Simulation summary

LDA predicts that Sn<sub>4</sub>AgAuPd<sub>4</sub> (space group Pm, no. 6) (shear strain of +1.5% between the [100] and [010] directions) has a density of states within about 0.2 eV of the Fermi energy of 0.342 states/eV per atom, a strain energy per atom of 0.250 meV atom⁻¹ and a shear stress τ of 0.279 GPa.